- monoclinic HfO2 [P21/c], Cu_i-Sc_Hf complex, charge +1, spin 1/2, about C1 symmetry, nucleus: Hf with 7 O at 2.04 to 2.27 Å, 3.76 Å from the atom with the most spin: HSE06 hybrid DFT (remark: hardly checked against measurements for such a metal; the isotropic part lacks core polarization) isotropic ¹⁷⁷Hf hyperfine coupling a 3.00 MHz, axial ¹⁷⁷Hf hyperfine coupling b (A∥ = a + 2b) 0.71 MHz